According to ωB97X-D3(BJ), the reactant complex of the gas-phase ligand exchange Ti(N(CH3)2)2Cl2 + AlH3 → TiH(N(CH3)2)Cl2 + AlH2(N(CH3)2) (singlet) has an Al-N bond distance (bond that forms during the reaction) of 3.42 Å and a Mayer bond order of the new Al–N bond made by the reaction of 0.00.
According to ωB97X-D3(BJ), the gas-phase reaction AlH(CH3)2 + N2H4 → AlH(NH2NH)(CH3) + CH4 has a newly formed Al–N bond distance in product 1 of 1.84 Å, a first-product Mayer bond order for the newly created Al–N bond of 1.38, a Hirshfeld atomic charge of aluminum in product 1 of 0.47 e, a r(H–C) for the bond formed in the second product of 1.10 Å and a second-product Mayer bond order for the newly created H–C bond of 1.00.
According to B3LYP-D4/C-PCM, the intermediate in the aqueous cleavage of the Al-N bond of [Al(OH)3-NH2]⁻ (a cluster model of AlN in an alkali) by HF with H3O⁺ (3 further explicit waters, etchant at 1 mol/L, its parts already together, a path on which the metal first binds the new group; at this point: with the bond whole and a new group other than water on the metal) has a distance between the central Al and the leaving N of 2.055 Å, an Al-F bond length (entering group) of 1.740 Å and an angle subtended at the central atom by the added group and the leaving group of 89 °.
According to ωB97X-D3(BJ), the gas-phase reaction Al(CH3CH(CH3)O)(CH3)2 + Si(NH2)(OSiH3)3 → Al(NHSi(OSiH3)3)(CH3CH(CH3)O)(CH3) + CH4 (second reactant: a molecular model of an amino group on oxide; surface modeled: silicon oxynitride) (remark: the new group bends back onto the metal, which a surface may not allow) has a newly formed Al–N bond distance in product 1 of 1.86 Å, a first-product Mayer bond order for the newly created Al–N bond of 0.85 and a Hirshfeld atomic charge of aluminum in product 1 of 0.53 e.
According to ωB97X-D3(BJ), the reactant complex of the gas-phase ligand exchange SiH3N(CH3)2 + AlI3 → SiH3I + Al(N(CH3)2)I2 (multiplicity = 1) has an Al-N bond distance (bond that forms during the reaction) of 1.99 Å and a Mayer bond order of the new Al–N bond made by the reaction of 0.63.
According to ωB97X-D3(BJ), gaseous Al(NEt2)2⁻ (singlet, anion of: bis(diethylamido)aluminium) has a center–ligand internuclear distance R(Al–N) of 1.893 Å and a N-Al-N bond angle of 101 °.
At the PBE0-D3(BJ) level, gaseous Al(N(CH3)2)3 shows an Al-N coordination bond length, from central Al to ligand N of 1.778 Å, an IAO atomic charge at the Al center of 1.19 e and a Bader partial charge on the central aluminum atom of 2.43 e.
At the ωB97X-D3(BJ) level, gaseous Al(NEt2)3⁻ (doublet, anion of: tris(diethylamido)aluminium) (remark: the ion is at best metastable) shows a center–ligand internuclear distance R(Al–N) of 1.853 Å and a N-Al-N bond angle of 110 °.
At the ωB97X-D3(BJ) level, an intermediate of the gas-phase ligand exchange Cu(iPr-amd) + AlH(CH3)2 → CuH + Al(iPr-amd)(CH3)2 (singlet, with both the old and the new bonds; iPr-amd: N,N'-diisopropylacetamidinate) shows an Al-N bond distance (bond that forms during the reaction) of 1.97 Å and a Mayer bond order of the new Al–N bond made by the reaction of 0.65.